Calculated properties

When Ba<sub>2</sub>ZnAl<sub>7</sub> (P-4m2, #115) is calculated with PBEsol, the near-Fermi-level density of states (DOS, window half-width ≈ 0.4 eV) is 0.301 states/eV per atom. We ran r²SCAN on I<sub>Se</sub> in MgCu<sub>2</sub>SnSe<sub>4</sub> (P-42m, #111) (3.12% I) and found that its length of lattice vector a is 5.819 angstrom, its cell parameter along the c axis is 5.744 angstrom, its mean dopant–neighbour distance over the 4 closest atoms is 2.844 angstrom and its relative change in mean atomic volume is 1.324 %.